DFT results

| crystal | symmetry | functional | result |
|---|---|---|---|
| Al3Pt4Mn | R-3m | r²SCAN | energy of formation -0.94 eV per atom |
| Sn2ZnAuBa | I-4m2 | r²SCAN | states at Fermi level with spin-orbit coupling 0.34 per eV per atom |